Compound, Functional, Remark, Mass density [g/cm³], Young modulus [GPa], Average coordination number of the cations, Mean bond distance [Å], Energy of formation ΔEf [eV atom⁻¹]
melt-quenched amorphous Ge-Ta-Zn-O (cation ratio Ge:Ta:Zn = 70:15:15), r2SCAN+rVV10, a learned potential made the glass, 4.603, 58.0, 4.40, 1.829, -1.92
melt-quenched amorphous (Hf0.39Si0.33Zr0.28)O2, r2SCAN+rVV10, a learned potential made the glass, 5.875, 109, 5.45, 1.991, -3.42